1. Pb3Si (space group P3m1): PET-MAD-S 1.6 (machine-learned potential) c44 11.88 GPa
2. MgFeGe (space group P-62m): SevenNet-0 (machine-learned potential) G_H 33.96 GPa, Young's modulus (Voigt–Reuss–Hill average) 90.02 GPa, c11 123.9 GPa, c12 52.36 GPa, c13 74.95 GPa, c33 125.4 GPa
3. TaAs (space group I41md): PET-OMAD-S (machine-learned potential) G_H 90.30 GPa, Young's modulus (Voigt–Reuss–Hill average) 231.8 GPa, c11 286.4 GPa, c12 157.2 GPa, c13 127.3 GPa, c33 230.8 GPa
4. Pt3SSe5 (space group P3m1), biaxially strained by +3% in the (0001) plane: r²SCAN+rVV10 density of states within about 0.2 eV of the Fermi energy 0.182 states/eV per atom